{"compound": "monoclinic zirconium oxide", "system": "chlorine on the oxygen site, charge +2, spin 1/2, on the O site with 3 Zr at a mean 2.09 Å, about C1 symmetry, nucleus: O with 3 Zr at 2.05 to 2.18 Å, 2.62 Å from the atom with the most spin", "method": "HSE06", "remark": "this charge is never the stable one", "p-projected spin magnetization within the atom's PAW sphere [electrons]": 0.053}